First-principles data

Task: estimate the DFT-PBEsol result for Y4C2SeS (R3m).
Answer: volume 19.1 A^3/atom

Q: What does PET-OMat-S (machine-learned potential) give for Ba6AlSbAs (P-6)?
A: The isotropic shear modulus μ (Hill approximation) is 10.75 GPa, the polycrystalline Young's modulus (Hill) is 27.64 GPa, the elastic stiffness constant C11 is 35.07 GPa, the elastic stiffness constant C12 is 20.64 GPa, the elastic stiffness constant C13 is 12.58 GPa and the elastic stiffness constant C33 is 33.17 GPa.

Q: What does hybrid DFT (HSE06) give for Ir3Pd2Cu (P-3m1) (at 3 GPa)?
A: The DOS within ~0.2 eV of E_F is 0.891 states/eV per atom.

Q: What does SG4 give for CaLaGeSn (No. 38)?
A: The DOS within ~0.2 eV of E_F is 0.650 states/eV per atom and the Fermi-surface average of v_F is 3.163 10⁵ m/s.

Task: estimate the hybrid DFT (HSE06) result for CsRb3Gd4S8 (R-3m) (on the lattice of CsRb3Gd4Se8).
Answer: calculated VBM–CBM gap 3.14 eV

Task: estimate the PET-OMat-S (machine-learned potential) result for Ni5Pt7 (No. 25).
Answer: compression modulus 218 GPa

Q: What does evGW@r2SCAN give for C4H4Cl2 (P-1) (at 6 GPa)?
A: The calculated E_g (direct) is 4.583 eV.

Task: estimate the DFT-PBEsol result for Li4CaBi2 (R-3m).
Answer: m_e* 0.32 m_0

Task: estimate the mTASK result for Ag2PbGeO4 (No. 23) (at 16 GPa).
Answer: hole effective mass m_h* harmonically averaged over directions 0.821 m_0

Task: estimate the PET-OMAD-S (machine-learned potential) result for SnGe5N8 (No. 216) (remark: without LO-TO splitting).
Answer: top zone-centre optical mode 879 cm-1

Task: estimate the BLYP result for MoRu3 (Pmm2) (+2% uniaxial strain along [010]).
Answer: DOS within ~0.2 eV of E_F 0.951 states/eV per atom and Fermi-surface average of v_F 4.588 10⁵ m/s

Q: What does MEAM (force field) give for NiV (No. 123) (+0.5% axial strain in the [001] direction)?
A: The strain-induced change in total energy is 0.318 meV/atom and the axial stress under uniaxial loading (tensile positive) is 1.638 GPa.